DFT (PBEsol) predicts that Mn3Fe3PtCo in P4mm (remark: doubtful) has a ΔEf of -0.03 eV per atom.
MS1 predicts that monoclinic B₂S₂O₉ in C2, no. 5 (at 6 GPa) has a computed lowest direct bandgap of 8.650 eV.
TASK predicts that cubic intermetallic MgZrIrCo in P4̄3m, no. 215 has a magnetization M of 0.16 μB per atom.
optB86b-vdW predicts that tetragonal intermetallic Nb₂Co₃Al in P4/mmm, no. 123 (+4.5% (110) biaxial strain) has an electronic density of states near the Fermi level (within about 0.2 eV) of 0.922 states/eV per atom.
r2SCAN meta-GGA predicts that orthorhombic SrPb₂Te₂Se in Immm, no. 71 has a ΔEf of -1.07 eV per atom.
DFT (PBEsol) gives tetragonal CdPb₄Se₅ (cadmium lead selenide) in I4/mmm, no. 139 an elastic tensor component C33 of 130.2 GPa, an elastic tensor component C44 of 14.47 GPa, a ν_VRH of 0.281, a polycrystalline P-wave velocity of 3.304 km s⁻¹, a speed of sound (shear waves, polycrystal) of 1.823 km s⁻¹ and a Debye temperature from elastic wave velocities of 200.8 K.
DFT (PBEsol) gives tetragonal intermetallic FePtPdCo in I4̄m2, no. 119 an atomic volume of 13.0 Å³ per atom.
PET-OMat-S (machine-learned potential) predicts that sulvanite NbCu₃Te₄ has an atomic volume of 26.7 Å³ per atom.
DFT-LDA gives Tl2HgSnS4 in C2 (on the lattice of Cs2HgSnS4) (remark: doubtful) a me* of 0.56 mₑ.
DFT (PBEsol) gives orthorhombic Ba₂ZnP₂ (barium zinc phosphide) in Cmc2₁, no. 36 an atomic volume of 28.6 Å³ per atom.
r2SCAN meta-GGA predicts that cubic CuAlF₄ (copper aluminum fluoride) in P4̄3m, no. 215 has an a of 4.332 Å, a mass density of 3.402 g/cc, an average nearest-neighbor distance ⟨dNN⟩ of 1.748 Å, a shortest Al nearest-neighbour distance of 1.685 Å and a longest center-to-vertex distance in the Al coordination polyhedron of 1.685 Å.
r2SCAN+D4 predicts that monoclinic C₆H₄N₂O in P2₁/c, no. 14 (at 2 GPa) has a me* of 3.35 mₑ.
HSE06 hybrid DFT gives PbGeTe6 in P4/mmm (remark: doubtful: it includes the strain energy of another functional's geometry) a ΔEf of 0.00 eV per atom.
HSE06 hybrid DFT gives MgZr3Ir2NiZn2 in Amm2 an atomic volume of 17.0 Å³ per atom.
SCAN+rVV10 predicts that trigonal HfTi₃Bi₂P₂ (hafnium titanium bismuth phosphide) in P3m1, no. 156 has a R at 589 nm of 47.69 %, a refractive index n (λ = 589 nm) of 3.385, an extinction coefficient at 589 nm of 2.580, a refractive index n (λ = 193 nm) of 1.640 and an extinction coefficient at 193 nm of 2.260.
MACE-MPA-0 (machine-learned potential) predicts that orthorhombic Pb₃SnS₄ (lead tin sulfide) in Pmma, no. 51 has a ΔEf of -0.51 eV per atom.
WC gives rhombohedral Ba₂CaB₆O₁₂ in R3̄, no. 148 (remark: doubtful: it includes the strain energy of another functional's geometry) a ΔEf of -2.75 eV per atom.
DFT (PBEsol) gives monoclinic Sn₆SSeTe₄ in Cm, no. 8 a ΔEf of -0.22 eV per atom.
SevenNet-0+D3(BJ) (machine-learned potential) gives rhombohedral LiAg₂PCl₆ in R3, no. 146 an atomic volume of 31.2 Å³ per atom.
r2SCAN meta-GGA gives ST12 Ge (-0.5% (001) biaxial strain) a computed lowest direct bandgap of 0.738 eV.
CHGNet 0.3.0 (machine-learned potential) gives tetragonal intermetallic TiRh in P4/mmm, no. 123 (-1% (001) biaxial strain) a strain energy per atom of 0.498 meV/atom and an average in-plane normal stress (+ tensile, − compressive) of -0.629 GPa.
OFR2 gives A15 Ti₃Ir (+2% strain along [001], no Poisson relaxation) an electronic density of states near the Fermi level (within about 0.2 eV) of 1.354 states/eV per atom.
TPSS gives β-MoB₂ (remark: doubtful: it includes the strain energy of another functional's geometry) a ΔEf of -0.46 eV per atom. As measured, MoB2 (phase not stated) has a formation enthalpy of -23 kcal/mol (298 K).
HSE06 hybrid DFT gives monoclinic MoVS₃Se in Pm, no. 6 (using the HfVS₃Se cell parameters) a computed Eg of 0.00 eV.
DFT (PBEsol) gives monoclinic intermetallic CoCu₅ in P2/m, no. 10 a ΔEf of 0.08 eV per atom.
BEEF-vdW gives tetragonal Cd₄ZnS₅ (cadmium zinc sulfide) in I4̄m2, no. 119 (-2.4% (001) biaxial strain) (remark: doubtful) an extinction coefficient at 589 nm of 0.272.
HSE06+D3 gives C12H14N4O2 in P21/c (at 3 GPa) a longest center-to-vertex distance in the C coordination polyhedron of 1.444 Å and a (V − V0)/V0 of -12.74 %.
HSE06 hybrid DFT gives tetragonal intermetallic Sc₄CoCu₃ in P4/mmm, no. 123 (remark: doubtful: it includes the strain energy of another functional's geometry) a ΔEf of -0.32 eV per atom.
HSE06 hybrid DFT predicts that triclinic Cu₂HgSiS₂TeSe in P1, no. 1 (-4.5% (001) biaxial strain) has a longest center-to-vertex distance in the Te coordination polyhedron of 2.705 Å and an εzz (z normal to the (001) plane) of 5.512 %.
LAK gives rhombohedral Ir₄Sb₄TeS₃ in R3, no. 146 a strong optical absorption onset E_onset at 10 μm⁻¹ of 2.012 eV, a R at 589 nm of 44.76 %, a refractive index n (λ = 589 nm) of 4.960, an extinction coefficient at 589 nm of 0.625, a refractive index n (λ = 193 nm) of 1.852 and an extinction coefficient at 193 nm of 2.363.
r2SCAN+D3(BJ) gives monoclinic PoSe₂ in C2/m, no. 12 (remark: doubtful) a reciprocal of the direction-averaged inverse hole effective mass of 0.184 mₑ.
r2SCAN meta-GGA predicts that Fe2Ga3 in P-3m1 has a bulk elastic modulus of 109 GPa.